Calculated properties

formula & symmetry & system & experimental value & functional & remark & result \\
\hline
Ni2P & P31m & - & - & DFT-r2SCAN & - & DOS near E_F (about ±0.4 eV) 0.522 states/eV per atom \\
ScIrAs & P31m & neutral N interstitial, 27-atom cell, from the pure elements & - & PET-MAD-S 1.6 (machine-learned potential) & - & ΔE_f 0.58 eV \\
tetragonal Co2NiSi6 & No. 139 & (101)-oriented surface, slab thickness = 11.1 Å & - & DFT-PBE & - & DOS near E_F (about ±0.2 eV) 0.382 states/eV per atom \\
monoclinic Pd2TeS3 & No. 4 & - & - & optB88-vdW & - & calculated VBM–CBM gap 0.00 eV \\
GeSb2Se4 & R3m & - & - & r2SCAN+rVV10 & - & mean atomic volume 26.0 Å3/atom \\
tetragonal Pb6SnSe7 & No. 139 & neutral Pb monovacancy (site 2 of 3), 28-atom supercell, elemental reference states & - & DFT-r2SCAN & doubtful: it includes the strain energy of another functional's geometry & ΔE_f 2.60 eV \\
C15 CaNi2 & Fd-3m & - & - & DFT-PBE & - & DOS near E_F (about ±0.4 eV) 0.806 states/eV per atom \\
fcc cobalt & - & - & saturation moment per atom 1.7 μB (fcc, approximate value) & WC & - & net magnetic moment μ 1.61 Bohr magnetons per atom \\
Ge2SnSiO8 & Pm & - & - & MACE-MPA-0+D3(BJ) (machine-learned potential) & - & mean atomic volume 9.8 Å3/atom \\
Mn6InGaC2 & Fm-3m & neutral In vacancy, 40-atom cell & - & DFT-PBEsol & - & DOS near E_F (about ±0.4 eV) 0.898 states/eV per atom; spin polarization P close to the Fermi level -26.86 %; net μ_spin per cell 38.66 Bohr magnetons; largest local magnetic moment (spin contribution) 1.781 Bohr magnetons \\
MoPAs & Cmc21 & (110) surface, 12.4 Å film & - & DFT-PBE & - & average nearest-neighbor distance 2.377 angstrom; film thickness (nucleus to nucleus) 11.73 angstrom; shortest interatomic distance d_min 2.321 angstrom \\
hexagonal WVS2Se2 & No. 187 & Br substituting for S, 1 in every 8 substituted & - & PBE+D3(BJ) & - & DOS near E_F (about ±0.4 eV) 0.362 states/eV per atom; spin polarization P close to the Fermi level -14.93 %; net μ_spin per cell 3.033 Bohr magnetons; largest local magnetic moment (spin contribution) 0.710 Bohr magnetons \\